Calculated properties

Q: What does optB86b-vdW give for Y2Ga2I5Cl3 (P1, #1) (remark: doubtful: it includes the strain energy of another functional's geometry)?
A: The mixing energy relative to YGaI4 and YGaCl4 in the C2/m structure is 9.331 meV atom⁻¹.